Simulation summary

| Compound | Case | Functional | Remark | Result |
|---|---|---|---|---|
| α-Al₂O₃ | Rh-for-Al substitution, charge -1, spin 1/2, about C1 symmetry, nucleus: Rh with 6 O at 2.03 to 2.21 Å, part of the defect and with the most spin | PBEsol on HSE06 geometries | - | atomic spin population (Voronoi partitioning) 0.717 electrons |
| hydrogenated amorphous silicon, with 10% H (modelled as H12Si108) | reaction Si-Si + HBr → Si-Br + H-Si of one molecule with one Si-Si bond, at one 2.43 Å bond picked for a low transition state, with the attacked Si bonded to 4 Si, and the leaving Si to 4 Si at angles of 94°, 104° and 126° to the bond | transition-state theory on r2SCAN+rVV10 | not checked against measurements; a learned potential made the glass; some cells of the glass have a lower form; may be several orders of magnitude too high; no tunnelling or back reaction | log10 of the rate in s⁻¹, normalized per bond, at the equilibrium gas loading for 1 bar and 25 °C 7.1 |